According to HSE06-D3(BJ)//r²SCAN+rVV10 with a ωB97M-V cluster correction, the etch step (*O)3Si(NH2) + H2O(g) → (*O)2Si(NH2)(OH) + *OH (H2O breaking the Si-O back bond) on low-cristobalite SiO2(101) carrying 4.9 single silanol (≡Si–OH) sites per nm² (periodic slab with a lateral area of 1.63 nm²) (remark: not checked against measurements) has an adsorption energy of the pre-reaction complex (negative if exothermic) of -0.69 eV.

At the r2SCAN level, a Zn atom (bonded to 4 O at 1.92 to 2.08 Å) in a-Ga-Zn-O (cation ratio Ga:Zn = 5:1) (pristine, quenched model 7) (remark: such values missed their lab check; a learned potential made the glass) shows a QCC C_Q for Zn-67 of -13.7 MHz and a η (EFG) of 0.60.

At the r²SCAN molecular dynamics level, the recoil ejection of MoF from the surface of initially clean Mo(110) surface with F at a coverage of 3.6 × 10¹⁴ cm⁻² (MoF kicked as a unit along the outward surface normal, shared ligands included, bound by 10 Mo-Mo and 2 F-Mo bonds, Mo 1.43 Å below the topmost atom, 0.84 nm² supercell, T = 0 K, one 9.093 eV recoil trajectory) shows a net potential-energy increase ΔE_p after 14.61 fs of 1.29 eV, a net potential-energy increase ΔE_p after 29.61 fs of 2.77 eV, a net potential-energy increase ΔE_p after 46.19 fs of 4.15 eV, a net potential-energy increase ΔE_p after 64.3 fs of 5.04 eV, a net potential-energy increase ΔE_p after 85.42 fs of 6.28 eV and a net potential-energy increase ΔE_p after 114.84 fs of 7.12 eV.

According to rev-vdW-DF2, Al(C2H5)2I adsorbed on Al/Cu-terminated θ-CuAl2(101) (remark: this method missed its lab check; a bond is so stretched that an adsorbate may be little more than its pieces) has a ΔE_ads (negative for stable adsorption) of -1.67 eV and an E_f (vs. Al(s), CH4(g), HI(g), H2(g)) of 0.16 eV.

At the r2SCAN level, a Ga atom (bonded to 4 O and 1 H; to 5 O without the defect; 2.02 Å from the defect) at an O vacancy holding one H (charge +1; as H on metal; the missing O was bonded to 1 Ga and 3 Zn; nearest metals Zn at 1.9 Å, Zn at 1.9 Å, Ga at 2.0 Å, Zn at 2.4 Å and Zn at 3.7 Å) in a-Ga-Zn-O (cation ratio Ga:Zn = 1:1) (remark: such values missed their lab check; a learned potential made the glass) shows a C_Q(⁷¹Ga) of 28.6 MHz and a η (EFG) of 0.22.

At the rev-vdW-DF2//r²SCAN+rVV10 level, the reaction Si2H6(g) → SiH3* + SiH3* (dissociative adsorption) at two neighbouring top atoms (bare Si and bare Si) on 4H-SiC(0001), otherwise H-terminated (0.98 nm² slab cell) (remark: not checked against measurements; its electronic state is in doubt) shows an E(product) − E(separated reactants) of -2.84 eV.

At the r²SCAN-D4/SMD//B3LYP-D4 with 12 explicit outer waters level, H⁺ release from aqueous [Ce(C6H6O7)(H2O)6]⁺ to form dissolved [Ce(C6H5O7)(H2O)6] (ligand, in any protonation state: citrate) (remark: the same calculation in ωB97M-V/SMD missed its lab check; the method's mean absolute error on like measurements is 2.6 log units; Ce's f orbital was held fixed, which can move it by several kJ/mol) shows a pKa value at 25 °C of 1.2.

According to HSE06 ΔSCF on r²SCAN+rVV10 geometries, a surface Al atom (bonded to 3 N, and to Cl of the adsorbate; 1.9 Å below the adsorbate-free surface's top heavy atom) beside reacted SiH2Cl2 (split into ClH2Si (on Al and F) and Cl (on Al)) on (0001) surface of AlN with three fluorine atoms for every four outermost aluminum atoms (at a coverage of 1.00/nm²) (remark: its lab check passed, but had no case like this; the slab has an unscreened polarization field; the slab's own field lowers the top's lines by roughly 0.55 eV against the substrate's; other products may be lower) has an Al 2p3/2 CLS relative to the substrate component of 0.51 eV.